- monoclinic Fe2Co (#12): r2SCAN meta-GGA mean Bader basin volume V_Bader of Fe 11.4 Å3, mean Bader basin volume V_Bader of Co 11.7 Å3
- monoclinic Ba2Pd2In (#15): r2SCAN meta-GGA second-order elastic constant C11 62.1 GPa, second-order elastic constant C12 31.3 GPa, second-order elastic constant C13 40.1 GPa, second-order elastic constant C22 68.3 GPa, second-order elastic constant C23 36.4 GPa, second-order elastic constant C33 73.1 GPa
- SrIn2P2 (P21/m): r2SCAN+rVV10 electron density-of-states effective mass 0.50 m_0, conduction band effective density of states N_c at 300 K 8.8e+18 cm^-3, gap to the next-higher conduction band 0.26 eV, hole effective mass 0.69 m_0, hole density-of-states effective mass 0.97 m_0, effective density of states at the valence band edge at 300 K 2.4e+19 cm^-3
- tetragonal Fe2TiSn (#123): r2SCAN meta-GGA mean local plus induced spin moment per Fe atom 2.12 μB
- ErAl3C3 (P63/mmc): r2SCAN meta-GGA compression modulus 172 GPa
- BaYAgSe3 (Cmcm): r2SCAN+rVV10 mean Bader basin volume V_Bader of Ag 20.2 Å3, mean Bader basin volume V_Bader of Ba 26.8 Å3, mean Bader basin volume V_Bader of Y 15.2 Å3, mean Bader basin volume V_Bader of Se 32.6 Å3
- orthorhombic Hf3SnB (#63): r2SCAN meta-GGA absorptive part of the interband relative permittivity at 3 eV 13, absorptive part of the interband relative permittivity at 5 eV 10
- LaPt3As (I4mm): r2SCAN meta-GGA principal EFG component V_zz at the La site 0.69 ×10²¹ V/m², La quadrupolar asymmetry parameter η_Q 0.00, La NQCC (absolute value) 3.42 MHz, highest La NQR frequency 0.733 MHz, principal EFG component V_zz at the As site -1.49 ×10²¹ V/m², As quadrupolar asymmetry parameter η_Q 0.00
- Y5Se6 (C2/m): r2SCAN+rVV10 λ at the reflectance dip 570 nm, reflectance at the dip 4 %
- triclinic C18H26CuN4O4 (#2): r2SCAN+rVV10 V/N 9 Å³ per atom
- rhombohedral CaY2SnO6 (#148): r2SCAN meta-GGA ⟨q_Bader⟩(Ca) 1.57 e, ⟨q_Bader⟩(Y) 2.21 e, ⟨q_Bader⟩(Sn) 2.54 e, ⟨q_Bader⟩(O) -1.42 e
- triclinic Cs2RbIF6 (#2): r2SCAN meta-GGA calculated band gap 3.6 eV
- tetragonal RhCuSi (#129): r2SCAN meta-GGA interband ε_2 averaged over 800–2500 nm 16
- tetragonal Mg4NiCu3 (#123): r2SCAN meta-GGA Ni NQCC (absolute value) 1.78 MHz, highest Ni NQR frequency 0.888 MHz
- tetragonal Ca2MgPd3Al4 (#115): r2SCAN meta-GGA unscreened Drude ħω_p 5.37 eV, minimum unscreened plasma energy over polarizations 3.65 eV, lowest-energy plasmon 13.06 eV, negative of the ratio of the real to the imaginary part of the permittivity at 633 nm 2.1, solar absorptance at zero transmittance 23 %, VLT (10 nm film) 46 %
- tetragonal BaMg2InGa (#107): r2SCAN meta-GGA mean Bader basin volume V_Bader of Ba 29.7 Å3, mean Bader basin volume V_Bader of Mg 10.2 Å3, mean Bader basin volume V_Bader of In 46.5 Å3, mean Bader basin volume V_Bader of Ga 42.5 Å3
- Ca4Bi2Te (I-42d): HSE06 hybrid DFT calculated lowest direct bandgap 1.74 eV, calculated fundamental gap including spin–orbit effects 1.19 eV, calculated minimum direct band gap with spin-orbit coupling 1.23 eV
- tetragonal TiNi4Si2 (#136): r2SCAN meta-GGA ⟨q_Bader⟩(Ti) 1.49 e, ⟨q_Bader⟩(Ni) -0.43 e, ⟨q_Bader⟩(Si) 0.11 e
- tetragonal ScRh5In4 (#123): r2SCAN meta-GGA real part of the relative permittivity at 633 nm 1.0, imaginary part of the dielectric constant at a wavelength of 633 nm 17
- tetragonal Pd14InTe (#123): r2SCAN meta-GGA second-order elastic constant C11 223 GPa, second-order elastic constant C12 124 GPa, second-order elastic constant C13 160 GPa, second-order elastic constant C33 199 GPa, second-order elastic constant C44 76.2 GPa, second-order elastic constant C66 26.4 GPa
- cubic Ra2MnWO6 (#225): r2SCAN+U calculated lowest direct bandgap 2.77 eV, calculated fundamental gap including spin–orbit effects 2.73 eV
- rhombohedral ScIr3Ge7 (#167): r2SCAN meta-GGA worst-axis ρ_0λ 259 ×10⁻¹⁶ Ω m²
- monoclinic Tl2NiSnO6 (#5): r2SCAN+U mean local plus induced spin moment per Ni atom 2 μB
- PbSnH2Cl8 (C2/m): r2SCAN+rVV10 V/N 25 Å³ per atom